First-principles data

Within DFT-HSE06, a defect pair of H in an interstitial position and a Si antisite on the Hf site in zircon-type HfSiO4 (charge 0, spin 1/2, about C1 symmetry, nucleus: Si with 3 O at 1.68 to 1.74 Å, part of the defect and with the most spin) (remark: this charge is never the stable one) is found to have a net spin on the atom (in its Voronoi cell) of 0.556 electrons, a net s spin on the atom (in its PAW sphere) of 0.216 electrons, a net p spin on the atom (in its PAW sphere) of 0.165 electrons and a net d spin on the atom (in its PAW sphere) of 0.008 electrons.
Zn on Hf's site in HfZrO4 in Pc (polar orthorhombic phase, Hf and Zr in alternate (001) planes, charge -1, spin 1/2, about C1 symmetry, nucleus: Hf with 7 O at 2.02 to 2.26 Å, 2.26 Å from the atom with the most spin) was studied in r2SCAN on HSE06 geometries (remark: this charge is never the stable one), where its net spin on the atom (in its Voronoi cell) equals -0.012 electrons.